formula	space group	expt.	functional	full-QHA α_V/3 at 300 K (PBEsol) [ppm/K]	proportion of the positive thermal expansion contribution cancelled by negative-Grüneisen phonons at 300 K in PBEsol [%]
tetragonal zinc orthosilicate (Zn2SiO4)	I-42d	Zn2SiO4 (willemite, R-3): linear thermal expansion coefficient 3 10⁻⁶/K	DFT-PBEsol	2.2	42